[DFT-r2SCAN] HOScSe in P21/m: computed smallest direct gap = 2.225 eV
[DFT (LDA)] CoInS2 in P63/mmc (remark: doubtful: it includes the strain energy of another functional's geometry): formation energy = -0.52 eV per atom
[DFT-PBEsol] FeIn2S4 in I-4, biaxially strained by -1% in the (110) plane: density of states within about 0.2 eV of the Fermi level = 0.521 states/eV per atom, spin polarisation near the Fermi level = -99.99 %, largest spin moment on one atom = 3.166 μB, energy relative to the unstrained cell = 1.144 meV/atom, mean in-plane stress, positive in tension = -0.732 GPa
[DFT-r2SCAN] H6MgSr2 in P-3m1: volume = 12.1 Å³ per atom
[DD-r2SCANH] K2O2Pd in Immm: computed band gap = 4.09 eV
[DFT-PBEsol] BeHgS4Zn2 in R3m: lowest optical phonon at the zone centre (negative if imaginary) = 27.64 cm⁻¹
[DFT-r2SCAN] In2Se in Pnnm, 4 GPa: volume = 25.8 Å³ per atom
[DFT (LDA)] CdAl2B6 in P6/mmm (remark: without LO-TO splitting): highest zone-center phonon frequency = 937 cm⁻¹
[PET-OMat-S+D3(BJ) (machine-learned potential)] GeGaSbSe in P3m1 (remark: without LO-TO splitting): highest zone-center phonon frequency = 284 cm⁻¹
[DFT (LDA)] CHf2N4 in P-3m1, biaxially strained by +1% in the (0001) plane: volume = 12.0 Å³ per atom
[DFT-HSE06] AgGaSe2 in P-4m2: computed smallest direct gap = 0.942 eV [observed: AgGaSe2 (I-42d): band gap 1.83 eV (direct)]
[DFT-r2SCAN] 2H-YCuO2 in P63/mmc: median energy of the optical transitions = 6.786 eV
[MACE-MPA-0 (machine-learned potential)] IrY3Zn2 in P4/mmm: shear modulus (Hill average) = 35.81 GPa, Young's modulus (Hill average) = 92.61 GPa, elastic constant C11 = 120.5 GPa, elastic constant C12 = 66.63 GPa, elastic constant C13 = 55.06 GPa, elastic constant C33 = 89.22 GPa
[DFT (LDA)] AlCu2GaSe4 in I-4: computed smallest direct gap = 0.595 eV
[DFT-HSE06] Ba6Ni5O15 in R32: computed band gap = 2.40 eV
[HSE12] CdO10V4 in Amm2, uniaxial [001] strain of +1.5%: largest spin moment on one atom = 0.786 μB
[DFT-r2SCAN] Cl6FeMg in R-3, in the ferromagnetic phase (remark: doubtful: it includes the strain energy of another functional's geometry): formation energy = -1.13 eV per atom
[DFT (LDA)] Ca3PbSe4 in Imma (remark: doubtful: it includes the strain energy of another functional's geometry): formation energy = -1.67 eV per atom
[DFT-HSE06] NbMoTe4 in P-3m1, +2% biaxial strain in the (0001) plane, other dimensions held: density of states within about 0.4 eV of the Fermi level = 0.345 states/eV per atom
[rVV10] AlGe3H12N in R3m: hole mass (harmonic mean over directions) = 1.587 m_e, elastic constant C11 = 16.62 GPa, elastic constant C12 = 9.39 GPa, elastic constant C13 = 7.75 GPa, elastic constant C33 = 24.58 GPa
[TASK] 8H-CSi, biaxially strained by -2.4% in the (11-20) plane: hole mass (harmonic mean over directions) = 0.538 m_e [observed: unstrained CSi (phase not stated): hole mass 1 m_e (mean value)]
[PET-OMAD-S+D3(BJ) (machine-learned potential)] Mg5Se4Te in I4/m: shear modulus (Hill average) = 43.44 GPa, Young's modulus (Hill average) = 106.7 GPa, elastic constant C11 = 131.6 GPa, elastic constant C12 = 35.87 GPa, elastic constant C13 = 29.56 GPa, elastic constant C33 = 135.9 GPa
[PBEsol+SOC] CuFe2MoPt4 in P4/mmm: density of states within about 0.2 eV of the Fermi level = 0.661 states/eV per atom, largest spin moment on one atom = 2.865 μB, largest orbital moment on one atom, in size = 0.069 μB
[DFT-HSE06] BiPd8Sn2 in C2/m, uniaxial [100] strain of +1.6%: density of states within about 0.4 eV of the Fermi level = 0.328 states/eV per atom, energy relative to the unstrained cell = 0.773 meV/atom, uniaxial stress, positive in tension = 1.043 GPa
[TASK] RbNa2Bi in Pmmn: mean electron effective mass = 0.19 electron masses
[DFT-HSE06] NbS5SeSn2 in P3m1: density of states within about 0.2 eV of the Fermi level = 0.193 states/eV per atom
[DFT-HSE06] Na2NbO4Tl in I-42m, biaxially strained by +1% in the (110) plane: lattice constant a = 5.868 Å, lattice constant c = 7.961 Å, density = 4.936 g/cm³, mean distance to the nearest neighbour = 2.091 Å, shortest distance from Tl to its first shell of neighbours = 2.817 Å, longest distance from Tl to its first shell of neighbours = 3.333 Å
[r2SCAN+D3(BJ)] C30H12O4 in P-1, 4 GPa: hole mass (harmonic mean over directions) = 1.165 m_e
[r2SCAN+D3(BJ)] C14H8S6 in P21/c, 2 GPa: hole mass (harmonic mean over directions) = 1.838 m_e
[rVV10] Al4Ga4SSe7 in P3m1: volume = 25.3 Å³ per atom
[rev-vdW-DF2] AsBi3S2Te4 in R3m (remark: doubtful: the gap is so narrow that the bands may be inverted): mean electron effective mass = 0.12 electron masses
[PET-MAD-S 1.6 (machine-learned potential)] O6P2Ra in P-31m (remark: without LO-TO splitting): highest zone-center phonon frequency = 904 cm⁻¹